DFT results

We ran r2SCAN on a Zn atom (neighbours O at 1.92, 1.99, 2.25 and 2.37 Å; H at 1.72 Å; nearest metal Ga at 3.03 Å; 1.72 Å from the defect) at an O vacancy holding one H (charge +1; as H on metal; the missing O was bonded to 3 In and 1 Zn; nearest metals Zn at 2.1 Å, In at 2.1 Å, In at 2.6 Å, In at 2.8 Å and Ga at 3.0 Å) in non-crystalline InGaZnO4 (remark: not checked against measurements; a learned potential made the glass; the structure isn't a minimum in HSE06; without the cell's charged background, about 0.2 eV higher per unit of positive charge; with the core hole its sign may differ) and found that its initial-state Zn 1s core-level shift (CLS) from the mean Zn binding energy in the defect-free film is 0.60 eV and its defect-induced initial-state shift in the Zn 1s binding energy of the same atom is 0.62 eV.
We ran r2SCAN on a Zn atom (neighbours O at 1.95, 1.96 and 2.00 Å; H at 1.58 Å; nearest metal Zn at 2.81 Å; 1.58 Å from the defect) at an O vacancy holding one H (charge -1; as H on metal; the missing O was bonded to 4 Zn; nearest metals Zn at 1.5 Å, Zn at 1.7 Å, In at 2.1 Å, Zn at 2.7 Å and Zn at 3.3 Å) in amorphous In-Ga-Zn-O (In:Ga:Zn = 1:1:4) (remark: not checked against measurements; a learned potential made the glass; it may ionize in a larger cell; metals trap two of the electrons, and in HSE06 such forms are almost never as stable as charge +1; without the cell's charged background, about 0.2 eV higher per unit of positive charge; with the core hole its sign may differ) and found that its initial-state Zn 1s core-level shift (CLS) from the mean Zn binding energy in the defect-free film is 0.31 eV and its defect-induced initial-state shift in the Zn 1s binding energy of the same atom is 0.46 eV.
We ran r2SCAN on a Zn atom (bonded to 4 O; 2.56 Å from the defect) at interstitial H (charge -1; as a hydroxyl; nearest metals In at 2.4 Å, Zn at 2.5 Å, Zn at 2.6 Å, Zn at 2.8 Å and Zn at 2.9 Å) in amorphous ternary oxide containing indium and zinc in a mole ratio of 1 to 3 (remark: not checked against measurements; a learned potential made the glass; it may ionize in a larger cell; metals trap two of the electrons, and in HSE06 such forms are almost never as stable as charge +1; includes a lasting rearrangement of the glass; without the cell's charged background, about 0.2 eV higher per unit of positive charge; with the core hole its sign may differ) and found that its initial-state Zn 1s core-level shift (CLS) from the mean Zn binding energy in the defect-free film is 0.04 eV and its defect-induced initial-state shift in the Zn 1s binding energy of the same atom is -0.50 eV.
When a Zn atom (bonded to 3 O; to 4 O without the defect; 2.32 Å from the defect) at an O vacancy (charge +2; the missing O was bonded to 4 Zn; nearest metals Zn at 2.1 Å, Zn at 2.3 Å, Zn at 2.3 Å, Zn at 2.4 Å and Zn at 2.9 Å) in amorphous Ga-Zn oxide (Ga:Zn = 1:5) is calculated with r2SCAN (remark: not checked against measurements; a learned potential made the glass; without the cell's charged background, about 0.2 eV higher per unit of positive charge; with the core hole its sign may differ), the initial-state Zn 1s core-level shift (CLS) from the mean Zn binding energy in the defect-free film is 1.17 eV and the defect-induced initial-state shift in the Zn 1s binding energy of the same atom is 1.05 eV.
When a Zn atom (bonded to 5 O; 3.80 Å from the defect) at interstitial H (charge +1; as a hydroxyl; nearest metals Zn at 2.4 Å, Zn at 2.5 Å, In at 2.6 Å, Zn at 2.7 Å and Zn at 3.0 Å) in amorphous In-Ga-Zn-O (In:Ga:Zn = 1:3:2) is calculated with r2SCAN (remark: not checked against measurements; a learned potential made the glass; without the cell's charged background, about 0.2 eV higher per unit of positive charge; with the core hole its sign may differ), the initial-state Zn 1s core-level shift (CLS) from the mean Zn binding energy in the defect-free film is 0.35 eV and the defect-induced initial-state shift in the Zn 1s binding energy of the same atom is 0.02 eV.
When a Zn atom (bonded to 4 O; to 5 O without the defect; 3.29 Å from the defect) at interstitial H (charge -1; as a hydroxyl; nearest metals Ga at 2.4 Å, Ga at 2.6 Å, Zn at 2.6 Å, In at 2.7 Å and In at 2.8 Å) in amorphous In-Ga-Zn-O (In:Ga:Zn = 5:1:3) is calculated with r2SCAN (remark: not checked against measurements; a learned potential made the glass; it may ionize in a larger cell; metals trap two of the electrons, and in HSE06 such forms are almost never as stable as charge +1; includes a lasting rearrangement of the glass; without the cell's charged background, about 0.2 eV higher per unit of positive charge; with the core hole its sign may differ), the initial-state Zn 1s core-level shift (CLS) from the mean Zn binding energy in the defect-free film is -0.07 eV and the defect-induced initial-state shift in the Zn 1s binding energy of the same atom is -0.11 eV.
We ran r2SCAN on a Zn atom (bonded to 3 O; to 4 O without the defect; 1.66 Å from the defect) at an O vacancy (charge 0; the missing O was bonded to 4 Zn; nearest metals Zn at 1.4 Å, Zn at 1.7 Å, Zn at 2.1 Å, Zn at 2.5 Å and Zn at 3.6 Å) in amorphous ternary oxide containing indium and zinc in a mole ratio of 1 to 5 (remark: not checked against measurements; a learned potential made the glass; with the core hole its sign may differ) and found that its initial-state Zn 1s core-level shift (CLS) from the mean Zn binding energy in the defect-free film is 1.23 eV and its defect-induced initial-state shift in the Zn 1s binding energy of the same atom is 0.95 eV.
We ran r2SCAN on a Zn atom (bonded to 4 O; 3.78 Å from the defect) at an O vacancy holding one H (charge +1; as H on metal; the missing O was bonded to 1 In, 1 Ga and 1 Zn; nearest metals Zn at 1.7 Å, In at 2.1 Å, Ga at 2.5 Å, Ga at 3.0 Å and Zn at 3.6 Å) in amorphous In-Ga-Zn-O (In:Ga:Zn = 2:1:1) (remark: not checked against measurements; a learned potential made the glass; includes a lasting rearrangement of the glass; without the cell's charged background, about 0.2 eV higher per unit of positive charge; with the core hole its sign may differ) and found that its initial-state Zn 1s core-level shift (CLS) from the mean Zn binding energy in the defect-free film is -0.13 eV and its defect-induced initial-state shift in the Zn 1s binding energy of the same atom is -0.21 eV.
We ran r2SCAN on a Zn atom (bonded to 4 O; 2.53 Å from the defect) at interstitial H (charge -1; as a hydroxyl; nearest metals Ga at 2.4 Å, Zn at 2.5 Å, Zn at 2.5 Å, In at 2.5 Å and Zn at 2.6 Å) in amorphous In-Ga-Zn-O (In:Ga:Zn = 2:1:3) (remark: not checked against measurements; a learned potential made the glass; it may ionize in a larger cell; metals trap two of the electrons, and in HSE06 such forms are almost never as stable as charge +1; includes a lasting rearrangement of the glass; without the cell's charged background, about 0.2 eV higher per unit of positive charge; with the core hole its sign may differ) and found that its initial-state Zn 1s core-level shift (CLS) from the mean Zn binding energy in the defect-free film is 0.03 eV and its defect-induced initial-state shift in the Zn 1s binding energy of the same atom is 0.25 eV.
When a Zn atom (bonded to 4 O; 3.89 Å from the defect) at an O vacancy holding one H (charge -1; as H on metal; the missing O was bonded to 3 In and 1 Ga; nearest metals Ga at 1.6 Å, In at 2.2 Å, In at 2.4 Å, In at 2.5 Å and Ga at 3.4 Å) in amorphous In-Ga-Zn-O (In:Ga:Zn = 2:1:2) is calculated with r2SCAN (remark: not checked against measurements; a learned potential made the glass; it may ionize in a larger cell; metals trap two of the electrons, and in HSE06 such forms are almost never as stable as charge +1; includes a lasting rearrangement of the glass; without the cell's charged background, about 0.2 eV higher per unit of positive charge; with the core hole its sign may differ), the initial-state Zn 1s core-level shift (CLS) from the mean Zn binding energy in the defect-free film is -0.11 eV and the defect-induced initial-state shift in the Zn 1s binding energy of the same atom is -0.45 eV.
We ran r2SCAN on a Zn atom (bonded to 4 O; 3.87 Å from the defect) at an O vacancy holding two H (charge +2; as one H on metal and a hydroxyl; the missing O was bonded to 1 Ga and 3 Zn; nearest metals Ga at 1.7 Å, Zn at 2.0 Å, Zn at 2.1 Å, Zn at 2.4 Å and Ga at 3.3 Å) in amorphous In-Ga-Zn-O (In:Ga:Zn = 1:3:6) (remark: not checked against measurements; a learned potential made the glass; includes a lasting rearrangement of the glass; without the cell's charged background, about 0.2 eV higher per unit of positive charge; with the core hole its sign may differ) and found that its initial-state Zn 1s core-level shift (CLS) from the mean Zn binding energy in the defect-free film is 0.37 eV and its defect-induced initial-state shift in the Zn 1s binding energy of the same atom is 0.08 eV.
When a Zn atom (bonded to 4 O and 1 H; to 4 O without the defect; 1.93 Å from the defect) at interstitial H (charge -1; as H on metal; nearest metals In at 1.8 Å, Zn at 1.9 Å, In at 2.5 Å, In at 2.8 Å and Zn at 2.8 Å) in amorphous ternary oxide containing indium and zinc in a mole ratio of 1 to 1 is calculated with r2SCAN (remark: not checked against measurements; a learned potential made the glass; usually not the lowest form at this charge; without the cell's charged background, about 0.2 eV higher per unit of positive charge; with the core hole its sign may differ), the initial-state Zn 1s core-level shift (CLS) from the mean Zn binding energy in the defect-free film is 0.08 eV and the defect-induced initial-state shift in the Zn 1s binding energy of the same atom is 0.13 eV.
We ran r2SCAN on a Zn atom (bonded to 4 O; to 5 O without the defect; 2.64 Å from the defect) at interstitial H (charge -1; as H on metal; nearest metals In at 1.8 Å, In at 2.1 Å, Zn at 2.6 Å, Ga at 3.1 Å and In at 3.2 Å) in amorphous In-Ga-Zn-O (In:Ga:Zn = 3:1:2) (remark: not checked against measurements; a learned potential made the glass; usually not the lowest form at this charge; without the cell's charged background, about 0.2 eV higher per unit of positive charge; with the core hole its sign may differ) and found that its initial-state Zn 1s core-level shift (CLS) from the mean Zn binding energy in the defect-free film is 0.32 eV and its defect-induced initial-state shift in the Zn 1s binding energy of the same atom is 0.48 eV.
We ran r2SCAN on a Zn atom (bonded to 5 O; 2.83 Å from the defect) at interstitial H (charge -1; as H on metal; nearest metals In at 1.7 Å, Zn at 2.8 Å, In at 3.1 Å, Ga at 3.2 Å and Ga at 3.2 Å) in amorphous In-Ga-Zn-O (In:Ga:Zn = 3:2:1) (remark: not checked against measurements; a learned potential made the glass; usually not the lowest form at this charge; without the cell's charged background, about 0.2 eV higher per unit of positive charge; with the core hole its sign may differ) and found that its initial-state Zn 1s core-level shift (CLS) from the mean Zn binding energy in the defect-free film is -0.43 eV and its defect-induced initial-state shift in the Zn 1s binding energy of the same atom is -0.07 eV.
We ran r2SCAN on a Zn atom (bonded to 4 O; 3.40 Å from the defect) at an O vacancy (charge 0; the missing O was bonded to 1 In, 1 Ga and 1 Zn; nearest metals Ga at 1.5 Å, In at 1.7 Å, Zn at 2.3 Å, In at 3.2 Å and Zn at 3.4 Å) in amorphous In-Ga-Zn-O (In:Ga:Zn = 4:2:3) (remark: not checked against measurements; a learned potential made the glass; with the core hole its sign may differ) and found that its initial-state Zn 1s core-level shift (CLS) from the mean Zn binding energy in the defect-free film is 0.13 eV and its defect-induced initial-state shift in the Zn 1s binding energy of the same atom is -0.04 eV.
We ran r2SCAN on a Zn atom (bonded to 3 O; 3.64 Å from the defect) at interstitial H (charge -1; as H on metal; nearest metals Ga at 1.7 Å, Ga at 1.8 Å, Ga at 3.2 Å, Ga at 3.3 Å and Ga at 3.6 Å) in amorphous ternary oxide containing gallium and zinc in a mole ratio of 2 to 1 (remark: not checked against measurements; a learned potential made the glass; usually not the lowest form at this charge; includes a lasting rearrangement of the glass; without the cell's charged background, about 0.2 eV higher per unit of positive charge; with the core hole its sign may differ) and found that its initial-state Zn 1s core-level shift (CLS) from the mean Zn binding energy in the defect-free film is 0.13 eV and its defect-induced initial-state shift in the Zn 1s binding energy of the same atom is -0.43 eV.
When a Zn atom (bonded to 4 O; 3.31 Å from the defect) at interstitial H (charge +1; as a hydroxyl; nearest metals Zn at 2.5 Å, Zn at 2.6 Å, In at 2.7 Å, In at 3.0 Å and Zn at 3.3 Å) in amorphous In-Ga-Zn-O (In:Ga:Zn = 5:1:6) is calculated with r2SCAN (remark: not checked against measurements; a learned potential made the glass; without the cell's charged background, about 0.2 eV higher per unit of positive charge; with the core hole its sign may differ), the initial-state Zn 1s core-level shift (CLS) from the mean Zn binding energy in the defect-free film is -0.40 eV and the defect-induced initial-state shift in the Zn 1s binding energy of the same atom is 0.00 eV.
We ran r2SCAN on a Zn atom (bonded to 4 O; 3.22 Å from the defect) at an O vacancy holding one H (charge -1; as H on metal; the missing O was bonded to 1 In, 1 Ga and 2 Zn; nearest metals In at 1.7 Å, In at 2.1 Å, Zn at 2.2 Å, Ga at 2.7 Å and Zn at 3.2 Å) in amorphous In-Ga-Zn oxide (In:Ga:Zn = 1:1:2) (remark: not checked against measurements; a learned potential made the glass; metals trap two of the electrons, and in HSE06 such forms are almost never as stable as charge +1; includes a lasting rearrangement of the glass; without the cell's charged background, about 0.2 eV higher per unit of positive charge; with the core hole its sign may differ) and found that its initial-state Zn 1s core-level shift (CLS) from the mean Zn binding energy in the defect-free film is -0.20 eV and its defect-induced initial-state shift in the Zn 1s binding energy of the same atom is -0.05 eV.